Simulation summary

HSE run on 2H-WS2 [P63/mmc, no. 194], strontium dopant on a tungsten site finished: distance from the Sr atom to its nearest neighbour, S (charge 0) = 2.62 Å, displacement of the Sr atom from the lattice site (charge 0) = 0.27 Å
scalar-relativistic ωB97M-V run on an isolated pair of neutral Al and Ir atoms, lowest electronic state found, classical scattering by the repulsive part of the potential, by centre-of-mass energy (remark: not checked against measurements) finished: momentum-transfer cross section (at 100 eV) = 3.84 Å², momentum-transfer cross section (at 300 eV) = 2.38 Å², momentum-transfer cross section (at 1000 eV) = 1.24 Å², momentum-transfer cross section (at 3000 eV) = 0.629 Å²
LAK on r²SCAN geometries run on amorphous oxide with a metal composition of In:Ga:Zn = 5:1:3, In atom (bonded to 6 O at 2.13 to 2.34 Å) (the higher in coupling of 2 such), defect-free, quenched sample 2 (remark: such values missed their lab check, which had only other elements; a learned potential made the glass) finished: quadrupole coupling C_Q of ¹¹⁵In = 144 MHz
r²SCAN with semicore states run on amorphous InGaZnO4, O atom (bonded to 2 In and 2 Ga at 1.98 to 2.22 Å), defect-free, quenched sample 4 (remark: such values missed their lab check; a learned potential made the glass; the sign means little, as η is near 1) finished: quadrupole coupling C_Q of ¹⁷O = 1.21 MHz
rev-vdW-DF2//r²SCAN+rVV10 run on hydroxylated wurtzite ZnO(0001) (5.6 bridging OH nm⁻²), reaction O-H* + SiH2Cl2 → O-SiH2Cl* + HCl (first ligand exchange), 1.08 nm² cell (remark: not checked against measurements; a more strongly bound state lies off this path; the polar slab has an unscreened field) finished: adsorption energy before reaction (negative if bound) = -1.34 eV
transition-state theory on optB88-vdW//r²SCAN+rVV10 run on W(110) + (2×1)-O(3-fold hollow) at θ = 1/2, reaction SiMe3(NMe2) → SiMe3* + NMe2* (SiMe3(NMe2) = (dimethylamino)trimethylsilane), 1.13 nm² cell, gas at 10 Pa (remark: r2SCAN+rVV10 missed its lab check on sticking probabilities; with estimated vibrations) finished: log10 of the rate constant of the reaction from the adsorbed state in s⁻¹ (250 °C) = 3.3
r²SCAN-D4/SMD//B3LYP-D4 run on aqueous hydrolysis of the silicon–nitrogen bond by H2O in silicon nitride modeled as the Si(NH2)2F-N(SiH3)2 cluster, 3 further explicit waters, in pure water, associative path (remark: this method missed its lab check; in ωB97M-V/SMD it lies below a neighboring minimum, so is no barrier from that side) finished: Gibbs energy of the first transition state relative to the separated reactants (Si-O forms, 25 °C) = 40.6 kJ/mol, Gibbs energy of the fifth transition state relative to the separated reactants (H transfer, 25 °C) = 4.1 kJ/mol, Gibbs energy of the seventh transition state relative to the separated reactants (Si-N breaks, 25 °C) = 11.6 kJ/mol
LDA on r²SCAN+rVV10 geometries run on freestanding (111)-oriented HfO2 thin film 5 cation layers thick, cut from the ferroelectric orthorhombic Pca2_1 phase, polar axis c, with 1 H2O taken up on each face per 45 Å² cell (remark: the same calculation in r2SCAN+rVV10 missed its lab check; includes the effect of the field from its faces' net charge) finished: energy change from the bare film (per H2O taken up, negative if favorable) = -2.053 eV
a collision-limit estimate on ωB97M-V//PBE0-D3(BJ) run on the gas-phase reaction SiH2I2 → SiH2I + I (remark: not checked against measurements) finished: log10 of an upper bound on the high-pressure rate constant in s⁻¹ (200 °C) = -15.4, log10 of an upper bound on the high-pressure rate constant in s⁻¹ (300 °C) = -9.7, log10 of an upper bound on the high-pressure rate constant in s⁻¹ (400 °C) = -5.8
GGA-PBEsol run on supported Pd_4 cluster on a graphene sheet, unreacted with the surface (remark: the same calculation in r2SCAN+rVV10 missed its lab check) finished: energy of the heaped or upright form less the flat-lying form = -0.68 eV
HSE06 on r²SCAN+rVV10 geometries run on polar orthorhombic HfO2 (space group 29) with cation-site Al at 6.25% and compensating O vacancies on 1.56% of the O sublattice, (001) film at +2% biaxial strain, one quasi-random Hf30Al2O63 cell, uniform polarization reversal through the tetragonal structure (remark: the tetragonal structure is no minimum here, so the path may pass by others) finished: computed band gap (at the transition state) = 5.21 eV
r²SCAN+rVV10 run on a free-standing (101) film of 3 cation layers cut from tetragonal (P42/nmc) Hf0.5Zr0.5O2, indexed on a 3.6 × 3.6 × 5.2 Å cell, Hf and Zr in alternate planes, bare (remark: not checked against measurements; it may have no barrier to the lower form; only metastable) finished: mean bond length in cation layer 1 (counted from the face with the higher vacuum level) = 2.161 Å, mean bond length in cation layer 2 (counted from the face with the higher vacuum level) = 2.158 Å, mean bond length in cation layer 3 (counted from the face with the higher vacuum level) = 2.160 Å
ωB97M-V//PBE0-D3(BJ) run on gas-phase reaction Mg(hmds)2 → Mg(hmds) + hmds, hmds: bis(trimethylsilyl)amido (remark: not checked against measurements) finished: bond dissociation enthalpy at 298 K = 420.1 kJ/mol, Gibbs energy of reaction at 298 K and 1 bar = 367 kJ/mol, Gibbs energy of reaction at 500 K and 1 bar = 326 kJ/mol, Gibbs energy of reaction at 700 K and 1 bar = 285 kJ/mol
r²SCAN-D4//PBE0-D3(BJ) run on gas-phase reaction [Mo(OH)5]2 → 2 Mo(OH)5 (remark: not checked against measurements; a ground state's spin is unsure) finished: dissociation enthalpy at 298 K = 78.7 kJ/mol
r²SCAN-D4//ωB97X-D3(BJ) run on gas-phase EI fragmentation pathway InHI + e⁻ → InI + H⁺ + 2e⁻ (remark: not checked against measurements) finished: thermochemical threshold energy at 0 K = 14.61 eV
DD-r²SCAN run on 4H-SiC, interstitial tungsten atom, net spin 1 μB at charge +1 and 0 μB at charge 0 finished: transition level above valence band (+1/0) = 2.15 eV, transition level below conduction band (+1/0) = 1.36 eV